{"formula": "trigonal CdHgS2", "sg": "P3m1", "case": "1 + 1 superlattice", "xc": "HSE06", "computed bandgap [eV]": 0.8}
{"formula": "monoclinic Ta2Mo2CN", "sg": "P2/m", "xc": "PET-MAD-S 1.6 (machine-learned potential)", "volume [Å³/atom]": 13}
{"formula": "monoclinic Ge2TeS3", "sg": "C2", "xc": "PET-MAD-S 1.6+D3(BJ) (machine-learned potential)", "Debye temperature ΘD from the average sound velocity [K]": 215.3}
{"formula": "tetragonal Mg4ZnCdAs4", "sg": "P-4m2", "case": "1 + 1 superlattice", "xc": "PET-OMat-S (machine-learned potential)", "modulus of rigidity (Hill average) [GPa]": 28.84, "aggregate Young's modulus Y (VRH) [GPa]": 74.14, "elastic modulus C11 [GPa]": 106.9, "elastic modulus C12 [GPa]": 30.79, "elastic modulus C13 [GPa]": 36.54, "elastic modulus C33 [GPa]": 96.62}
{"formula": "trigonal W2Ta2S3Te3Se2", "sg": "P3m1", "xc": "rVV10", "volume [Å³/atom]": 23}
{"formula": "ZrS2", "case": "2D form, two layers, parallel, S over a deeper S", "xc": "HSEsol", "ionization potential (IP) [eV]": 7.0}
{"formula": "tetragonal Eu2SeTe", "sg": "P4/mmm", "xc": "LDA (VWN)", "mean density of states in a window of roughly ±0.4 eV centred on EF [states/eV per atom]": 0.875, "spin polarization P close to the Fermi level [%]": 80.04, "highest spin moment of any atom [Bohr magnetons]": 6.780}
{"formula": "orthorhombic FeTeS", "sg": "Pmn21", "xc": "PBEsol", "remark": "doubtful", "formation energy [eV/atom]": -0.4}